Calculated properties

compound; symmetry; method; remark; mixing enthalpy with respect to R3m CdZnSe2 and R3m CdZnTe2 [meV/atom]
Cd2Zn2Te3Se; R3m; PBEsol; doubtful: the cell and its end members may not have kept one structure; -1.861